HSE run on beta-Si3N4, Sb incorporated on the N sublattice, charge -3, spin 1/2, on the N site with 3 Si at a mean 1.74 Å, about C1 symmetry, nucleus: Si with 3 N at 1.78 to 1.84 Å and 1 Sb at 2.49 Å, 2.49 Å from the atom with the most spin (remark: this charge is never the stable one; the isotropic part lacks core polarization) finished: principal ²⁹Si hyperfine value (smallest in size) = -65.3 MHz, principal ²⁹Si hyperfine value (middle in size) = -75.0 MHz, principal ²⁹Si hyperfine value (largest in size) = -114 MHz
r²SCAN+rVV10 on r²SCAN geometries run on aluminum nitride AlN in No. 186, (10-10) cleavage through a layer of substitutional Mg on Al sites, wurtzite, 1.62 Mg atoms/nm² (1 per 4 primitive surface cells), charge-neutral supercell, cleaved across an interlayer spacing of 1.79 Å, both faces terminated by Al and N (remark: not checked against measurements) finished: change in the rigid work of separation per Mg atom (from the pure crystal's) = -1.87 eV, peak traction (in rigid separation, estimated at r2SCAN's peak opening) = 42.2 GPa, relative change in the peak traction (from the pure crystal's, estimated at r2SCAN's peak opening) = -6.9 %
RPBE on r²SCAN+rVV10 geometries run on one V atom on free-standing monolayer h-BN with an isolated B vacancy, rim-substituted by 3 O atoms (remark: not checked against measurements; assumes that the spin changes freely) finished: barrier to pass through the sheet from where it lands = 1.60 eV
transition-state theory on ωB97M(2)//PBE0-D3(BJ) run on gas-phase reaction GaH2(OH) → GaH + H2O (remark: not checked against measurements) finished: log10 of the high-pressure rate constant in s⁻¹ (200 °C) = -14.0, log10 of the high-pressure rate constant in s⁻¹ (300 °C) = -9.1, log10 of the high-pressure rate constant in s⁻¹ (400 °C) = -5.7
r²SCAN+rVV10//rev-vdW-DF2 run on H2* + F* → HF* + H* on an Al-terminated RuAl(100) slab (remark: the same calculation in rev-vdW-DF2 missed its lab check; the top lies below the separated reactants or products) finished: activation barrier from the separately adsorbed reactants = 1.47 eV
r²SCAN ΔSCF on r²SCAN+rVV10 geometries run on hydroxylated m-HfO2(-111) slab with 2.3 singly coordinated and 2.3 bridge-bonded OH groups per nm² of surface, surface Hf atom (bonded to 6 O, and to S of the adsorbate; 1.8 Å below the adsorbate-free surface's top heavy atom) beside intact adsorbed H2S, adsorbate coverage of 0.76 per nm² (remark: its lab check passed, but had no case like this; its calibration, in a metal, may not carry over; less sure for a transition metal in a compound) finished: core-level Hf 4f7/2 binding energy (from the vacuum level of the adsorbate-free surface, calibrated to one measured line) = 21.44 eV
r²SCAN on r²SCAN+rVV10 geometries run on uncovered (0001) face of ruthenium, C atom (bonded to 3 H and Al, and to Ru of the surface; C-Al 2.11 Å, C-surface Ru 2.34 Å) of intact adsorbed AlMe3, adsorbate coverage of 0.99 per nm² (remark: at best metastable, as a reacted form is lower) finished: Bader charge of C (ground state) = -0.56 e, Bader charge of C (with the core hole, counting its charge) = -1.30 e, adsorbate's gain of Bader electrons with the core hole (which overstates the charge transfer) = 0.57
detailed balance with unit sticking on optB88-vdW//rev-vdW-DF2 run on BI3 on the (321) surface of molybdenum (remark: the same calculation in rev-vdW-DF2 missed its lab check on binding energies; an adsorbate has partly split; some starts fell apart, so it may be short-lived) finished: log10 of the desorption rate constant in s⁻¹ (200 °C) = -7.9, log10 of the desorption rate constant in s⁻¹ (300 °C) = -3.8, log10 of the desorption rate constant in s⁻¹ (400 °C) = -1.0
DD-r²SCAN run on B4 ZnO, oxygen divacancy, μ_tot(q = +2) = 0 μB, μ_tot(q = +1) = 1 μB (remark: one charge is never the lowest (negative U); such values missed their lab check) finished: vertical photoionization energy (electron release from charge +1) = 1.99 eV, vertical emission energy if radiative (hole capture at charge +1) = 1.36 eV
r²SCAN+rVV10 run on hydroxylated (101) face of α-cristobalite SiO2 with 4.9 OH nm⁻² present as single silanols, band of the O-H stretch of hydrogen-bonded OH bonded to Si (the higher in wavenumber of 2 such; one mode per cell) at the reacting site after the step O-H* + Hf(MeCp)2Me(OMe) → O-Hf(MeCp)2(OMe)* + CH4, cell covering 1.6 square nanometres (remark: the product may have lower forms) finished: mean length of the stretching bonds = 0.975 Å, Cartesian force constant between the bond's two atoms (along the bond) = 43.0 eV/Å², hydrogen-bond length from H to O = 1.88 Å
r²SCAN run on low-density amorphous InGaZnO4 (5.53 g/cm³), Zn atom (neighbours O at 1.85, 1.90 and 1.93 Å; nearest metal Ga at 3.01 Å; 2.41 Å from the defect) at an O vacancy holding one H (charge 0; as H on metal; the missing O was bonded to 2 In and 1 Zn; nearest metals In at 1.9 Å, In at 2.3 Å, Zn at 2.4 Å, In at 3.2 Å and Zn at 3.3 Å) (remark: not checked against measurements; a learned potential made the glass; the isotropic part lacks core polarization; this form is never the stable one in HSE06) finished: isotropic ⁶⁷Zn hyperfine coupling = 1.8 MHz, principal ⁶⁷Zn hyperfine value (smallest in size) = 0.1 MHz, principal ⁶⁷Zn hyperfine value (middle in size) = 1.1 MHz, principal ⁶⁷Zn hyperfine value (largest in size) = 4.3 MHz
rev-vdW-DF2 run on OH adlayer/HfSi(210) (Si-terminated, b < c < a), 1.07 nm² of surface per periodic cell (remark: not checked against measurements; the surface itself rearranges; at best metastable in rev-vdW-DF2) finished: mean formation energy per adsorbate (13.1 per nm², against H2O(g) and H2(g)) = -0.95 eV, mean formation energy per adsorbate (15.0 per nm², against H2O(g) and H2(g)) = -0.93 eV